The (0 0 1) surface plane of niobium tin selenide (Nb4SnSe8) (F-43m, cubic) (15.8 Å film) was studied in r2SCAN+SOC (remark: doubtful: it includes the strain energy of another functional's geometry), where its surface energy equals 0.20 J m⁻².